Compound; System; Method; Remark; Result
α-cristobalite SiO2(101) with 4.9 single Si-OH groups per nm²; etch step (*O)3Si(OH) + HCl(g) → (*O)2SiCl(OH) + *OH (HCl breaking the Si-O back bond), cell area 1.63 nm²; ωB97M-V//r2SCAN+rVV10 with a CCSD(T) cluster correction; not checked against measurements; "energy of adsorption before the reaction step (negative if bound) -0.31 eV; reaction energy with the separated reactants as the zero of energy 0.96 eV"
Si(110), with one H on each top Si atom; "etch step (*Si)(*SiH)SiCl2 + HCl(g) → (*SiH)SiCl3 + *SiH (HCl breaking the Si-Si back bond; once the site has reacted with 1 HCl), 1.25 nm² cell"; r2SCAN+rVV10; not checked against measurements; "energy change on adsorption of the intact reactant (negative if bound) -0.25 eV; product energy minus the sum of the isolated reactant energies -2.01 eV"